Q: What does r²SCAN+rVV10 give for the etch step (*Si)(*SiH)2SiH + Br(g) → (*Si)(*SiH)2Si• + HBr(g) (Br• taking H) on (110)-oriented silicon in which every top surface atom carries one H atom (1.25 nm² cell) (remark: its k-points omit Γ, so the gap may be too wide)?
A: The energy of the highest occupied state of the initial slab, referenced to vacuum is -5.31 eV, the E_LUMO − E_vac of the slab before reaction is -3.23 eV, the slab HOMO energy vs. vacuum after reaction, with any gas-phase product removed is -5.07 eV and the E_LUMO − E_vac of the slab (after the step, any gaseous product desorbed) is -3.86 eV.

Q: What does harmonic transition-state theory on optB88-vdW//rev-vdW-DF2 give for the reaction ZrBr4* + Si* → ZrBr3* + SiBr* on Si-terminated ZrSi2(021) (axes c < a < b) (remark: the same calculation in rev-vdW-DF2 missed its lab check on barriers; the saddle has no imaginary mode on a rigid slab)?
A: The common logarithm of the rate constant of the forward reaction in s⁻¹ per site, at 200 °C and unit coverages is 9.3, the common logarithm of the rate constant of the forward reaction in s⁻¹ per site, at 300 °C and unit coverages is 9.8, the common logarithm of the rate constant of the forward reaction in s⁻¹ per site, at 400 °C and unit coverages is 10.2 and the log10 of the reverse rate constant in s⁻¹ at 300 °C, per site at unit coverages is 7.2.

Q: What does ωB97X-D3(BJ) give for the gas-phase protolysis Rh(Me-amd)(CO)2 + N2H4 → Rh(NH2NH)(CO)2 + HMe-amd (HMe-amd: N,N'-dimethylacetamidine, Me-amd: N,N'-dimethylacetamidinate)?
A: The r(Rh–N) of the reacting bond in the first reactant is 2.07 Å, the Mayer's bond order for the reacting rhodium-nitrogen bond in the first-listed reactant is 0.93, the Hirshfeld stockholder charge of the first reactant's rhodium atom is 0.22 e, the separation between the H and N atoms of the second reactant's reacting bond is 1.02 Å and the H–N Mayer bond order in the second reactant (reacting bond) is 0.99.

Task: estimate the PW6B95-D3(BJ)//ωB97X-D3(BJ) result for the gas-phase abstraction Rh(cod)Cp + F → Rh(cyclo[CH2CH2CHCHCH2CHCHCH])Cp + HF (cod: 1,5-cyclooctadiene) (remark: the same calculation in ωB97M-V missed its lab check on activation energies).
Answer: enthalpic barrier at 298 K from infinitely separated reactants along the doublet reaction path -142.9 kJ mol⁻¹

Task: estimate the r²SCAN on r²SCAN+rVV10 geometries result for an F atom (bonded to W) of intact adsorbed WF6 on bare cubic TaN(100), distorted (coverage 0.65 per nm²) (remark: the thin slab distorts; the surface is metastable, as it has a lower form; a lower magnetic state wasn't used; a bond of the surface opens).
Answer: Bader atomic charge q(F) in the electronic ground state -0.65 e, Bader charge of F with the core hole (hole charge included) 0.02 e and ΔN_Bader of the adsorbate (core-hole state minus ground state, overestimates charge transfer) 0.74

Q: What does r2SCAN give for substitutional Sr on the Sc site (Sr_Sc) in C-type Sc2O3 (on the 8a site with 6 O neighbours at a mean 2.12 Å)?
A: The Sr–O nearest-neighbour bond length for charge 0 is 2.37 Å and the off-center distance of the Sr dopant, charge state 0 is 0.04 Å.

Q: What does PBEsol give for the band of the antisymmetric Si-O stretch of O bonded to C and Si (mixed with the O-C stretch of CH3 bonded to O; one mode per cell) at the reacting site after the step O-H* + SiPh(OMe)3 → O-SiPh(OMe)2* + MeOH on a-SiO2 with 4.1 surface OH sites per nm² (1.5 nm² cell) (remark: not checked against measurements; one small patch, and a learned potential made the glass; the product may have lower forms)?
A: The infrared intensity I⊥ (per cell, field perpendicular to the surface plane) is 40 km/mol.

Task: estimate the binary-encounter-Bethe (BEB) theory on G0W0 levels//ωB97X-D3(BJ) result for gaseous CuCl2 (name: copper dichloride) (remark: not checked against measurements).
Answer: total ionisation cross section σ_ion for 100 eV electrons 9.37 Å², total ionisation cross section σ_ion for 200 eV electrons 7.92 Å², total ionisation cross section σ_ion for 500 eV electrons 5.05 Å² and total ionisation cross section σ_ion for 1000 eV electrons 3.21 Å²

Q: What does HSE06 give for missing O atom near the interface of amorphous ZrO2 with amorphous SiO2 (1.3 Å into the amorphous ZrO2 from interface 2, at a site bonded to 3 Zr) (remark: one site in one model; a metastable level; this method missed its lab check)?
A: The (+1/0) charge transition level above the VBM of amorphous ZrO2 is 3.80 eV, the thermodynamic transition level (+1/0), energy below the conduction band minimum of amorphous ZrO2 is 1.26 eV, the (+1/0) charge transition level above the VBM of amorphous SiO2 is 4.29 eV and the thermodynamic transition level (+1/0), energy below the conduction band minimum of amorphous SiO2 is 3.19 eV.

Q: What does r²SCAN+rVV10 give for the reaction O-H* + O-BCl2* → (O)2BCl* + HCl (later ligand exchange; following O-H* + BCl3 → O-BCl2* + HCl; the grafted B is bonded to two O of the surface) on monoclinic HfO2(001) hydroxylated to 7.6 bridging OH/nm² (1.06 nm² cell) (remark: the initial surface has a lower form)?
A: The ZPE correction to the reaction energy, to the separated products is -0.13 eV.

Task: estimate the LAK ΔSCF on r²SCAN geometries result for an O atom (neighbours Ga at 1.87 Å (which has 4 O), In at 2.14 Å (4 O), In at 2.15 Å (5 O); 3.89 Å from the defect) at interstitial H (charge -1; as H on metal; nearest metals In at 1.8 Å, In at 2.3 Å, Ga at 2.4 Å, Ga at 2.7 Å and Ga at 3.1 Å) in amorphous phase of In-Ga-Zn-O with 1:3:2 cation stoichiometry (remark: not checked against measurements; a learned potential made the glass; usually not the lowest form at this charge; includes a lasting rearrangement of the glass; without the cell's charged background, about 0.2 eV higher per unit of positive charge).
Answer: O 1s BE shift vs. mean O BE of the defect-free film -0.02 eV

Task: estimate the LDA result for (Mg, Hf)-codoped w-AlN with Mg on 16.7% and Hf on 16.7% of cation sites ((0001) film at +3% biaxial strain, one quasi-random Al32Mg8Hf8N48 cell, uniform polarization reversal through the layered hexagonal structure) (remark: not checked against measurements).
Answer: ferroelectric switching barrier 53.9 meV per formula unit, energy difference between the reversed and initial states at fixed dopant positions -6.7 meV per formula unit and ½ΔP on switching, c-axis component 91.4 μC/cm²

Q: What does r²SCAN+rVV10 give for non-polar orthorhombic (Pbcn) HfO2 with Sn on 6.25% of the cation sites (clamped to the polar phase's (001) plane at 0% biaxial strain, in its own lowest orientation, one quasi-random Hf30Sn2O64 cell) (remark: not checked against measurements)?
A: The ΔE relative to the polar Pca2_1 film is 60.7 meV per formula unit.

Task: estimate the DD-RSH-CAM result for Rh on Zr's site in HfZrO4 [P21] (an ordered alloy) (remark: less sure for a partly filled d or f shell; an unsure finite-size correction).
Answer: (-3/-5) CTL above the VBM 5.63 eV and (-3/-5) CTL below the CBM 1.09 eV

Q: What does r²SCAN+rVV10 give for neodymium-doped HfO2 in the polar Pca2_1 phase, Nd on 6.25% of cation sites with compensating V_O on 1.56% of O sites ((111) film at +2% biaxial strain, one quasi-random Hf30Nd2O63 cell, uniform polarization reversal through the tetragonal structure) (remark: the tetragonal structure is no minimum here, so the path may pass by others; 4f levels left out)?
A: The VTS per cation is 34.20 Å3 and the calculated Eg (at the transition state) is 3.88 eV.

Q: What does rev-vdW-DF2 give for OH on S's site in free-standing monolayer SnS (puckered) (remark: a lower bound, as the guest's own compounds aren't counted; not checked against measurements)?
A: The E_form (neutral), Sn-rich, O from O2(g) and H from H2(g) is -1.59 eV and the E_form (neutral), S-rich, O from O2(g) and H from H2(g) is -0.76 eV.